Calculated properties

α-cristobalite SiO2(101) with 4.9 single silanols per nm², reaction O-H* + CoCp(CO)2 → O-Co(CO)2* + CpH (first ligand exchange), 1.63 nm² cell
functional: RPBE//r²SCAN+rVV10
remark: r2SCAN+rVV10 missed its lab check on barriers; a spin crossing wasn't calculated
ΔE‡ (from the adsorbed state): 2.14 eV
energy of the transition state above the separated reactants: 2.18 eV
ΔE‡_rev (adsorbed products): 0.63 eV
ΔE‡_overall, largest rise from any state to a subsequent one, desorption step included: 2.18 eV

clean monoclinic ZrO2(-111) surface, Cl atom (bonded to 2 Zr of the surface) of reacted PCl3 (split into Cl2P (on O and Zr) and Cl (on Zr)), surface coverage 0.75 nm⁻²
functional: HSE06 ΔSCF on r²SCAN+rVV10 geometries
remark: its lab check passed, but had no case like this; other products may be lower
Cl 2p3/2 core ionization energy (relative to the vacuum level of the surface with no adsorbate, calibrated using one experimental peak): 203.29 eV

Si(100)-(2×1) with one OH and one H on each dimer, all OH on the same side of the dimer row, etch step (*Si)2(*SiH)Si(OH) + HBr(g) → (*Si)2(*SiH)SiBr + H2O(g) (HBr replacing OH), cell area 1.18 nm²
functional: HSE06-D3(BJ)//r²SCAN+rVV10
remark: r2SCAN+rVV10 missed its lab check on barriers; a higher saddle may lie on the way; the saddle covers only a later part of the step; the surface is metastable, as it has a lower form
barrier height measured from the adsorbed state: 0.47 eV

Mg/Sn co-doped zinc-blende GaN (16.7% Mg and 16.7% Sn, as fractions of cation sites), 0 GPa, Ga32Mg8Sn8N48 quasirandom supercell, single configuration
functional: r²SCAN
remark: the same calculation in HSE06 missed its lab check
calculated Eg (counting any defect levels): 1.38 eV

reaction TiCpCl2* → TiCpCl* + Cl* on Si/Ti-terminated C54-TiSi2(131) (axes a < b < c)
functional: RPBE//rev-vdW-DF2
forward activation barrier from the adsorbed reactant: 0.52 eV

cubic Ga7AlAs8 (gallium aluminum arsenide) [F-43m, no. 216], substitutional molybdenum impurity at the aluminum site, ordered alloy
functional: HSE
remark: a charge may not be stable
emission linewidth at 300 K for hole capture by the 0 charge state: 0.23 eV

H-adsorbed GaAs(110) (θ = 11.8 H/nm², initially adsorbate-free surface), removal of one surface atom as AsH3(g), cell area 1.35 nm²
functional: r²SCAN+rVV10
remark: not checked against measurements; a rebuilt layer, which a real surface needn't reach; an upper bound
E_removal (easiest site found, any ligands from the surface): 1.65 eV

zircon-type ZrSiO4, aluminum–hydrogen complex (Al_Si–H_i), charge 0, C1 symmetry, local vibrational mode: the highest of 4, mainly a stretch of O-H
functional: r²SCAN
remark: rough, as the stretch pulls hard on its neighbours
ω_harm: 3378 cm-1
wavenumber ν̃ in the harmonic approximation for ²H on the defect's H site: 2458 cm-1
¹⁸O-labelled mode wavenumber in the harmonic approximation (label replacing one ¹⁶O at 0.98 Å from the H of the defect): 3367 cm-1